Simulation summary

Formula & Space group & System & Method & Remark & Result & lab value \\
\hline
Li$_{4}$AgAuSb$_{2}$ & P-4m2, #115 & superlattice, 2/2 stacking & PET-MAD-S 1.6 (machine-learned potential) & - & volume per atom 17.8 Å^3/atom & - \\
Ca6S5 & C2/m & - & PET-OMAD-S (machine-learned potential) & - & E$_{form}$ -1.98 eV/atom & - \\
HoOH & F-43m, #216 & - & HSE06 hybrid DFT & - & magnetic moment 1.33 μB/atom & - \\
Ni$_{2}$Pd$_{2}$Si & Cmm2, #35 & superlattice, 2/2 stacking & r2SCAN meta-GGA & - & reflectivity at 589 nm 56.58 %; 589 nm refractive index 2.537; extinction coefficient k at 589 nm 3.296; 193 nm refractive index 1.254; extinction coefficient k at 193 nm 1.752 & - \\
Sb$_{2}$S$_{2}$Te & - & two-dimensional (2D) nanosheet, bilayer, 0° twist, S atop Sb & HSE06+D3 & - & lattice parameter a 3.996 Å; average nearest-neighbour interatomic distance 2.754 Å; vertical distance between the top and bottom atoms 16.79 Å; centre-to-centre interlayer spacing 9.924 Å & - \\
antimony & I4$_{1}$/amd, #141 & - & HSE06 hybrid DFT & - & electronic DOS in a window of about ±0.4 eV centered on the Fermi energy 0.502 states/eV per atom & - \\
AlTe & P63/mmc & - & DFT-LDA & - & E$_{form}$ -0.25 eV/atom & - \\
LaCuAuGaGe & Imm2, #44 & superlattice, 1/1 stacking & DFT (PBEsol) & - & electronic DOS in a window of about ±0.4 eV centered on the Fermi energy 0.374 states/eV per atom; G$_{VRH}$ 41.88 GPa; aggregate Young's modulus Y (VRH) 110.7 GPa; highest Gamma-point phonon wavenumber of the calculated cell 230.5 cm^-1; Poisson's ratio (Voigt–Reuss–Hill average) 0.321; v$_{L}$ (polycrystal) 4.106 km s⁻¹ & - \\
ordered Hf$_{0.5}$Zr$_{0.5}$Ge & P2$_{1}$/m, #11 & superlattice, 4/4 stacking & HSE06 hybrid DFT & - & volume per atom 18.4 Å^3/atom & - \\
Cr2Ga & I4/mmm & - & rSCAN & doubtful: it includes the strain energy of another functional's geometry & E$_{form}$ 0.11 eV/atom & - \\
Cu$_{2}$CdGeSe$_{2}$S$_{2}$ & P-42m, #111 & superlattice, 2/2 stacking & r2SCAN meta-GGA & - & calculated band gap 0.44 eV & - \\
TaNb$_{5}$ & P-3m1, #164 & - & PET-OMat-S (machine-learned potential) & - & elastic stiffness coefficient c$_{11}$ 183.4 GPa; elastic stiffness coefficient c$_{12}$ 159.4 GPa; elastic stiffness coefficient c$_{13}$ 169.2 GPa; elastic stiffness coefficient c$_{33}$ 173.2 GPa; elastic stiffness coefficient c$_{44}$ 25.07 GPa; highest Gamma-point phonon wavenumber of the calculated cell 208.8 cm^-1 & - \\
silicon disulfide & - & two-dimensional (2D) nanosheet, bilayer, 180° twist, S on top of S & HSE06+D3 & - & calculated E$_{g}$^dir 2.913 eV; interlayer binding energy E$_{b}$ of the two sheets 0.178 J/m2 & - \\
Pb3SnSeSTe2 & Cm & 1 + 1 superlattice & TM & - & median optical transition energy 2.326 eV & - \\
Ca$_{2}$ZrSiO$_{6}$ & P4/mmm, #123 & superlattice, 1/1 stacking & SOGGA11-X & - & volume per atom 11.7 Å^3/atom & - \\
dicobalt carbide & Pnnm, #58 & - & vdW-DF & - & electronic DOS in a window of about ±0.4 eV centered on the Fermi energy 1.040 states/eV per atom & - \\
MoWN2 & P-6m2 & 4 + 4 superlattice & r2SCAN meta-GGA & - & crystal density 12.54 g/cm^3; average nearest-neighbour interatomic distance 2.178 Å; lattice parameter a 2.863 Å; cell parameter along the c axis 22.97 Å; mean W–neighbor distance (6 nearest neighbors) 2.186 Å; mean Mo–neighbor distance (6 nearest neighbors) 2.193 Å & - \\
Mg$_{4}$Ru$_{2}$CuAg & P4/mmm, #123 & superlattice, 2/2 stacking & rev-vdW-DF2 & - & calculated band gap 0.00 eV & - \\
W$_{4}$BC & Pca2$_{1}$, #29 & superlattice, 2/2 stacking & r2SCAN meta-GGA & - & volume per atom 12.8 Å^3/atom & - \\
Ca$_{2}$Mg$_{2}$TaNbN$_{6}$ & C2, #5 & superlattice, 1/1 stacking & HSE06 hybrid DFT & - & crystal density 4.839 g/cm^3; average nearest-neighbour interatomic distance 2.057 Å; lattice parameter a 9.960 Å; cell length b 6.470 Å; cell parameter along the c axis 5.823 Å; lattice parameter β (conventional cell) 117.1 degrees & - \\
Cr4CoNiB4 & Pmmn & 2 + 2 superlattice & DFT (PBEsol) & - & volume per atom 8.6 Å^3/atom & - \\
Fe3Cd & Pm-3n & - & MACE-MPA-0 (machine-learned potential) & - & E$_{form}$ 0.36 eV/atom & - \\
TiGeO$_{4}$ & P2$_{1}$, #4 & superlattice, 2/2 stacking & HSE06 hybrid DFT & doubtful & m$_{h}$* (harmonic average over directions) 2.274 m_e & - \\
Sn$_{4}$S$_{2}$Se$_{5}$Te & P3m1, #156 & - & HSE06+D3(BJ) & doubtful: it includes the strain energy of another functional's geometry & E$_{form}$ -0.41 eV/atom & - \\
C15 NbCo$_{2}$ & - & - & r2SCAN meta-GGA & - & lattice parameter a 6.672 Å; crystal density 9.428 g/cm^3; average nearest-neighbour interatomic distance 2.495 Å; mean Nb–neighbor distance (16 nearest neighbors) 2.797 Å & a = 6.773 Å (C15, 298 K) \\
FeCoGaGe & P4/mmm, #123 & superlattice, 2/2 stacking & r2SCAN meta-GGA & - & magnetic moment 0.57 μB/atom & - \\
K$_{2}$Au$_{4}$AsP & C2, #5 & superlattice, 3/3 stacking & r2SCAN meta-GGA & - & mean P–neighbor distance (4 nearest neighbors) 2.341 Å; mean As–neighbor distance (4 nearest neighbors) 2.431 Å & - \\
Zr2CuRh & Cmmm & 2 + 2 superlattice & DFT-LDA & - & electronic DOS in a window of about ±0.4 eV centered on the Fermi energy 0.891 states/eV per atom; max. atomic spin moment m$_{s}$ 0.001 μ_B & - \\
Ta$_{5}$V$_{5}$Ru$_{2}$ & Pmma, #51 & superlattice, 2/2 stacking & r2SCAN+SOC & - & electronic DOS in a window of about ±0.4 eV centered on the Fermi energy 0.832 states/eV per atom & - \\
CoRhIn$_{4}$ & Pmmm, #47 & superlattice, 1/1 stacking & SevenNet-0 (machine-learned potential) & - & incompressibility 92 GPa & - \\
ordered Ta$_{0.5}$Nb$_{0.5}$N & Pmma, #51 & superlattice, 3/3 stacking & r2SCAN meta-GGA & - & volume per atom 10.6 Å^3/atom & - \\
cobalt distannide & I4/mcm, #140 & - & DFT (PBEsol) & - & E$_{form}$ -0.14 eV/atom & - \\